{"formula": "tetragonal HfPd9Sn2", "sg": "P4/mmm", "xc": "r2SCAN", "lattice parameter a [angstrom]": 3.995, "unit cell dimension c [angstrom]": 11.99, "mass density [g/cm^3]": 11.92, "average nearest-neighbor distance [angstrom]": 2.811}
{"formula": "tetragonal Ta8Co2AlGa", "sg": "P422", "case": "under biaxial strain of -2% in the (001) plane", "xc": "r2SCAN", "lattice parameter a [angstrom]": 6.114, "unit cell dimension c [angstrom]": 5.071, "mass density [g/cm^3]": 14.56, "average nearest-neighbor distance [angstrom]": 2.541, "shortest bond length from Ga to its first coordination sphere [angstrom]": 2.535, "longest Ga–X distance (X = first-shell neighbor) [angstrom]": 2.715}
{"formula": "orthorhombic Li3NbS2Se2", "sg": "Cmm2", "case": "under biaxial strain of -0.8% in the (100) plane", "xc": "HSE06", "lattice parameter a [angstrom]": 8.546, "b-axis lattice constant [angstrom]": 8.919, "unit cell dimension c [angstrom]": 6.131, "mass density [g/cm^3]": 2.386, "average nearest-neighbor distance [angstrom]": 2.385, "shortest bond length from Nb to its first coordination sphere [angstrom]": 2.258}
{"formula": "monoclinic Y3CoTe", "sg": "P21/m", "xc": "r2SCAN", "lattice parameter a [angstrom]": 8.147, "b-axis lattice constant [angstrom]": 3.901, "unit cell dimension c [angstrom]": 8.513, "mass density [g/cm^3]": 5.785, "average nearest-neighbor distance [angstrom]": 2.858, "conventional unit-cell parameter β [deg]": 105.9}
{"formula": "monoclinic Fe9CoPt2", "sg": "C2/m", "case": "under biaxial strain of +1.5% in the (001) plane", "xc": "PBEsol", "lattice parameter a [angstrom]": 8.307, "b-axis lattice constant [angstrom]": 5.851, "unit cell dimension c [angstrom]": 6.389, "mass density [g/cm^3]": 10.75, "average nearest-neighbor distance [angstrom]": 2.455, "shortest bond length from Fe to its first coordination sphere [angstrom]": 2.401}
{"formula": "TaSn2SSe5", "sg": "P3m1", "case": "-1.5% biaxial strain in the (0001) plane", "xc": "r2SCAN+D3(BJ)", "lattice parameter a [angstrom]": 3.635, "unit cell dimension c [angstrom]": 18.69, "mass density [g/cm^3]": 6.561, "average nearest-neighbor distance [angstrom]": 2.627, "shortest bond length from Sn to its first coordination sphere [angstrom]": 2.569, "longest Sn–X distance (X = first-shell neighbor) [angstrom]": 2.662}
{"formula": "Sc2CoAs", "sg": "Amm2", "case": "+2.4% biaxial strain in the (010) plane", "xc": "r2SCAN", "lattice parameter a [angstrom]": 3.978, "b-axis lattice constant [angstrom]": 3.507, "unit cell dimension c [angstrom]": 10.16, "mass density [g/cm^3]": 5.243, "average nearest-neighbor distance [angstrom]": 2.640, "shortest bond length from As to its first coordination sphere [angstrom]": 2.547}
{"formula": "Sr2IrInO6", "sg": "C2/m", "case": "+0.75% biaxial strain in the (001) plane", "xc": "r2SCAN", "lattice parameter a [angstrom]": 9.921, "b-axis lattice constant [angstrom]": 5.710, "unit cell dimension c [angstrom]": 5.777, "mass density [g/cm^3]": 7.219, "average nearest-neighbor distance [angstrom]": 2.097, "shortest bond length from In to its first coordination sphere [angstrom]": 2.141}